First-principles data

Task: estimate the r2SCAN meta-GGA result for ordered BeTe₀.₇₅Se₀.₂₅ (space group P4̄3m, #215).
Answer: volume 21.2 Å³/atom

Task: estimate the r2SCAN+rVV10 result for the (012) surface of RbLiHgTe2 (space group Pnma).
Answer: surface energy 0.37 J/m2

Task: estimate the r2SCAN+rVV10 result for the K₂NaTeSe₂Cl (100) surface (space group Amm2, #38).
Answer: surface energy 0.35 J/m2

Q: What does r2SCAN meta-GGA give for NaMgB4 (space group P6/mmm)?
A: The density is 2.39 g/cm³, the energy above competing phases is 162 meV/atom, the cohesive energy is 4.58 eV/atom and the states at Fermi level is 0.23 per eV per atom.

Task: estimate the r2SCAN+D4 result for TeS (space group P3₂21, #154).
Answer: net moment 0.00 μB/atom

Task: estimate the r2SCAN meta-GGA result for Ta₂W₃Si₁₀ (space group C2/m, #12).
Answer: density 9.56 g/cm³, energy above competing phases 32 meV/atom, cohesive energy 6.11 eV/atom and states at Fermi level 0.22 per eV per atom

Q: What does r2SCAN meta-GGA give for Na4Li(CN2)2(N3) (space group I4/mmm)?
A: The shear modulus is 23 GPa and the Young's modulus is 60 GPa.

Task: estimate the r2SCAN meta-GGA result for TlPb₆BiNiSi₆O₂₁ (space group R3c, #161) (remark: the magnetic order is undecided).
Answer: largest atomic moment 1.68 μB, magnetisation 0.04 T and lead of parallel spins over the best other order 0.0 meV per magnetic atom

Q: What does r2SCAN meta-GGA give for the BeAlAsTe (112̄0) surface (space group R3m, #160)?
A: The ionization energy is 5.47 eV.

Q: What does Eliashberg theory (on r2SCAN's linear response, with PBEsol's spin-orbit correction) give for In₆Te₅ (space group R3̄m, #166) (spin-orbit: if heavy)?
A: The coherence length without defects in r2SCAN, with any correction for spin-orbit coupling is 164 nm, the spread of the superconducting gap over the Fermi surface in r2SCAN, with any correction for spin-orbit coupling is 32 % and the product of λ and the phonons' mean square energy in r2SCAN, with any correction for spin-orbit coupling is 52 meV².

Q: What does r2SCAN meta-GGA give for BeGaNS (space group Pca2₁, #29)?
A: The net moment is 0.00 μB/atom.

Task: estimate the r2SCAN meta-GGA result for zavaritskite (BiOF) (space group P4/nmm, #129).
Answer: energy of formation -1.95 eV/atom